formula  system  functional  remark  result
HF on the Al/Ir-terminated (110) surface of IrAl  -  detailed balance with unit sticking on rev-vdW-DF2  this method missed its lab check on binding energies  log10 of the desorption rate constant in s⁻¹ (200 °C) 11.8; log10 of the desorption rate constant in s⁻¹ (300 °C) 12.3; log10 of the desorption rate constant in s⁻¹ (400 °C) 12.6
SiC(CH3)(NCH3)2(ads) on Ir(111)  -  rev-vdW-DF2  this method missed its lab check  formation energy (against CH4(g), NH3(g), SiH4(g) and H2(g)) 3.82 eV
gas-phase reaction LaCp3(NH3) → LaCp3 + NH3  -  a collision-limit estimate on ωB97M(2)//PBE0-D3(BJ)  not checked against measurements  log10 of an upper bound on the high-pressure rate constant in s⁻¹ (200 °C) 8.3; log10 of an upper bound on the high-pressure rate constant in s⁻¹ (300 °C) 9.7; log10 of an upper bound on the high-pressure rate constant in s⁻¹ (400 °C) 10.7
h-Al2Ti  (001) top surface, current in that plane and perpendicular to [100], single crystal with fully diffuse surfaces, with the a axis shorter than b  r2SCAN + a Boltzmann size-effect model  not checked against measurements; its bulk resistivity comes from a calculation that missed its lab check  square-wire resistivity at 295 K (5 nm wide) 68.2 μΩ cm; square-wire resistivity at 295 K (10 nm wide) 41.7 μΩ cm; square-wire resistivity at 295 K (20 nm wide) 28.5 μΩ cm